Experimentally, unstrained La2Si2O7 (phase not stated) has a refractive index of 1.762 (at 589 nm, greatest principal value).
Q: What does PBEsol give for La2Si2O7 (space group P21/m) (+1.5% biaxial strain in the (001) plane)?
A: The lowest optical phonon at the zone centre (negative if imaginary) is 58.67 cm⁻¹, the mean electronic relative permittivity is 3.371 and the long-wavelength refractive index (mean over directions) is 1.836.

Q: What does PET-OMat-S (machine-learned potential) give for ordered Mg0.75Hg0.25S0.5Se0.5 (space group Pmm2)?
A: The lowest optical phonon at the zone centre (negative if imaginary) is 35.95 cm⁻¹.

Task: estimate the MACE-MPA-0 (machine-learned potential) result for Be2Ge (space group Fm-3m).
Answer: lowest optical phonon at the zone centre (negative if imaginary) 288.6 cm⁻¹

Task: estimate the PET-MAD-S 1.6 (machine-learned potential) result for CuAlSSe (space group R3m) (-2.25% biaxial strain in the (11-20) plane).
Answer: lowest optical phonon at the zone centre (negative if imaginary) 57.88 cm⁻¹

Q: What does MACE-MPA-0+D3(BJ) (machine-learned potential) give for SnMoS4 (space group P-6m2)?
A: The lowest optical phonon at the zone centre (negative if imaginary) is 27.18 cm⁻¹.

Q: What does LDA give for a sheet of Sb2Se2Te (-1.5% biaxial strain in its plane)?
A: The lowest optical phonon at the zone centre (negative if imaginary) is 51.64 cm⁻¹.

Task: estimate the PBE result for ordered Hf0.5Zr0.5SiO4 (space group I-4m2) (-1.2% uniaxial strain along [100]).
Answer: lowest optical phonon at the zone centre (negative if imaginary) 134.9 cm⁻¹, mean electronic relative permittivity 4.047 and long-wavelength refractive index (mean over directions) 2.012

Q: What does PBEsol give for ordered PbHf0.5Ti0.5O3 (space group Amm2)?
A: The lowest optical phonon at the zone centre (negative if imaginary) is -70.75 cm⁻¹, the mean electronic relative permittivity is 6.701 and the long-wavelength refractive index (mean over directions) is 2.589.

Q: What does PBE give for ordered Cd0.5Zn0.5Se0.5Te0.5 (space group R3m) (-0.8% biaxial strain in the (0001) plane)?
A: The lowest optical phonon at the zone centre (negative if imaginary) is 38.96 cm⁻¹.

Task: estimate the SevenNet-l3i5 (machine-learned potential) result for SnPbSi6 (space group P-42m).
Answer: lowest optical phonon at the zone centre (negative if imaginary) 65.17 cm⁻¹

Q: What does PBE+D3(BJ) give for InGaSeTe (space group R3m)?
A: The lowest optical phonon at the zone centre (negative if imaginary) is 40.78 cm⁻¹.

Q: What does PET-OMat-S (machine-learned potential) give for HfNbAl6 (space group C2/m)?
A: The lowest optical phonon at the zone centre (negative if imaginary) is 127.0 cm⁻¹.

Q: What does PET-OMat-S+D3(BJ) (machine-learned potential) give for Sc2YAlN4 (space group P4/mmm)?
A: The lowest optical phonon at the zone centre (negative if imaginary) is -198.6 cm⁻¹.

Q: What does PET-OMat-S (machine-learned potential) give for HfSi4C5 (space group R3m)?
A: The lowest optical phonon at the zone centre (negative if imaginary) is 50.31 cm⁻¹.

Task: estimate the SevenNet-l3i5 (machine-learned potential) result for hexagonal tripotassium antimonide (+2% biaxial strain in the (0001) plane).
Answer: lowest optical phonon at the zone centre (negative if imaginary) 29.82 cm⁻¹

Task: estimate the SevenNet-0+D3(BJ) (machine-learned potential) result for ordered In0.5Ga0.5S0.25Se0.75 (space group P3m1) (-3% uniaxial strain along [11-20], other dimensions held).
Answer: lowest optical phonon at the zone centre (negative if imaginary) 15.96 cm⁻¹

Task: estimate the GFN1-xTB (tight binding) result for hcp palladium.
Answer: lowest optical phonon at the zone centre (negative if imaginary) 59.28 cm⁻¹

Q: What does SevenNet-l3i5 (machine-learned potential) give for antifluorite dilithium oxide (+2.4% biaxial strain in the (001) plane)?
A: The lowest optical phonon at the zone centre (negative if imaginary) is 332.1 cm⁻¹.

Q: What does PBE give for W2PtNi (space group Pmmm) (+1.5% biaxial strain in the (001) plane, other dimensions held)?
A: The lowest optical phonon at the zone centre (negative if imaginary) is 73.69 cm⁻¹.

Task: estimate the PBEsol result for Ba2CaWO6 (space group I4/m).
Answer: lowest optical phonon at the zone centre (negative if imaginary) 40.65 cm⁻¹, mean electronic relative permittivity 4.585, long-wavelength refractive index (mean over directions) 2.141 and birefringence (extraordinary less ordinary index) 0.018

Q: What does r2SCAN give for CaSeO4 (space group Cmcm)?
A: The lowest optical phonon at the zone centre (negative if imaginary) is 47.51 cm⁻¹.

Q: What does PET-OMAD-S (machine-learned potential) give for Be2Ta (space group Fd-3m) (at 12 GPa)?
A: The lowest optical phonon at the zone centre (negative if imaginary) is 177.2 cm⁻¹.

Task: estimate the PBE+D3(BJ) result for CuPt-ordered InP0.5As0.5 (space group R3m) (-1% uniaxial strain along [0001]).
Answer: lowest optical phonon at the zone centre (negative if imaginary) 42.00 cm⁻¹

Task: estimate the PBEsol result for NaLi2H3 (space group P-3m1) (-2% uniaxial strain along [11-20]).
Answer: lowest optical phonon at the zone centre (negative if imaginary) 159.8 cm⁻¹ and mean electronic relative permittivity 3.929

Q: What does PBE+D4 give for KLiSe (space group P4/nmm) (+1.6% uniaxial strain along [100], other dimensions held)?
A: The lowest optical phonon at the zone centre (negative if imaginary) is 90.03 cm⁻¹, the mean electronic relative permittivity is 4.043 and the long-wavelength refractive index (mean over directions) is 2.011.

Task: estimate the PBEsol result for dhcp Al (space group P63/mmc).
Answer: lowest optical phonon at the zone centre (negative if imaginary) 85.50 cm⁻¹

Task: estimate the Stillinger-Weber (force field) result for ordered Cd0.5Hg0.5Te (space group P3m1) (-2% uniaxial strain along [11-20]).
Answer: lowest optical phonon at the zone centre (negative if imaginary) 45.00 cm⁻¹

Task: estimate the MACE-MPA-0 (machine-learned potential) result for VMoN2 (space group P-6m2) (+2% biaxial strain in the (0001) plane).
Answer: lowest optical phonon at the zone centre (negative if imaginary) 91.13 cm⁻¹

Q: What does Stillinger-Weber (force field) give for ZnHgS2 (space group P3m1)?
A: The lowest optical phonon at the zone centre (negative if imaginary) is 74.46 cm⁻¹.

Task: estimate the PBEsol result for MoSn2 (space group P6_222) (-1.6% biaxial strain in the (0001) plane).
Answer: lowest optical phonon at the zone centre (negative if imaginary) 87.47 cm⁻¹

Q: What does MACE-MPA-0 (machine-learned potential) give for Lu2CoZrO6 (space group Fm-3m)?
A: The lowest optical phonon at the zone centre (negative if imaginary) is -343.3 cm⁻¹.

Q: What does EAM (force field) give for PtCoNi2 (space group R3m)?
A: The lowest optical phonon at the zone centre (negative if imaginary) is 67.65 cm⁻¹.